Computed values

Calculations on PdNi2Sn (P4/mmm, no. 123) with AM05 (remark: doubtful: it includes the strain energy of another functional's geometry) yield a formation energy of -0.24 eV/atom. With r2SCAN, we obtain for Sn2TiO4 (P42/mbc, no. 135) a volume of 15.5 Å³/atom. Calculations on HgZn5Te6 (P3m1) with r2SCAN yield a volume of 29.6 Å³/atom. With SevenNet-0 (machine-learned potential), we obtain for TbPdC2 (Amm2, no. 38) a formation energy of -0.27 eV/atom. With rev-vdW-DF2, we obtain for ZrP2O6H2 (P-3m1, no. 164) a mean electron effective mass of 1.00 m_e. With r2SCAN+SOC, we obtain for W2Ru5 (R-3m, no. 166) a calculated band gap of 0.00 eV. With SevenNet-l3i5 (machine-learned potential), we obtain for Ag3InSe2 (R32, no. 155) a volume of 22.5 Å³/atom. Calculations on Hg2Ge2PAs3 (C2, no. 5) with SevenNet-l3i5 (machine-learned potential) yield a volume of 25.8 Å³/atom. With r2SCAN, we obtain for Zr6PdSe2 (P-62m, no. 189) (under an applied pressure of 10 GPa) a density of states within about 0.2 eV of the Fermi level of 0.487 states/eV per atom. With LDA, we obtain for TiV3Pb2Ge2 (P3m1, no. 156) a formation energy of 0.07 eV/atom. With PBEsol, we obtain for CuPbF6 (P-3, no. 147) (remark: doubtful) a density of states within about 0.4 eV of the Fermi level of 0.212 states/eV per atom, a spin polarisation near the Fermi level of -46.58 % and a largest spin moment on one atom of 0.662 μB. Calculations on AgIn8Bi2 (C2/m) (-2.4% biaxial strain in the (100) plane) with PBEsol yield a density of states within about 0.4 eV of the Fermi level of 0.464 states/eV per atom and a mean in-plane stress, positive in tension of -0.153 GPa. With mBEEF, we obtain for V5Ge (Cmmm, no. 65) (+0.75% isotropic strain within the (100) plane) a density of states within about 0.2 eV of the Fermi level of 0.882 states/eV per atom. Calculations on Pb3ZnS3Se (R3m, no. 160) with PET-OMAD-S (machine-learned potential) yield a volume of 23.5 Å³/atom. Calculations on CoRhCl6 (R-3, no. 148) with PBEsol (remark: doubtful: the run may have ended in a false, metastable or unconverged electronic or spin state) yield a density of states within about 0.2 eV of the Fermi level of 1.034 states/eV per atom, a spin polarisation near the Fermi level of -32.16 % and a largest spin moment on one atom of 2.341 μB. With LDA, we obtain for B2 RuGa (Pm-3m, no. 221) (+1.5% isotropic strain within the (001) plane) a calculated band gap of 0.00 eV. Calculations on a freestanding sheet of ZrSnTeS3 with HISS (remark: doubtful) yield a work function of 5.86 eV. With RPA@r2SCAN, we obtain for In2AlBN4 (P-6m2, no. 187) a formation energy of 0.31 eV/atom. With PBEsol, we obtain for CuCN (P6mm, no. 183) a volume of 14.8 Å³/atom. Calculations on Hg3Zn5S5Se3 (P3m1) (+1% biaxial strain in the (0001) plane, other dimensions held) with r2SCAN yield an energy relative to the unstrained cell of 1.836 meV/atom and a mean in-plane stress, positive in tension of 1.346 GPa. With TPSSh, we obtain for Cs2SnClBr5 (I4mm, no. 107) a calculated smallest direct gap of 2.638 eV. Calculations on ZrScTi2Ni8Ga4 (I4/mmm, no. 139) with PET-OMat-S (machine-learned potential) (remark: without LO-TO splitting) yield a highest zone-center phonon frequency of 267 cm-1. Calculations on WCu7 (Fm-3m, no. 225) with r2SCAN yield a volume of 12.2 Å³/atom. Calculations on MgV3Fe8 (R3m, no. 160) (in the unit cell of MgTa3Fe8) with BEEF-vdW (remark: doubtful) yield a net magnetic moment of 0.83 μB/atom.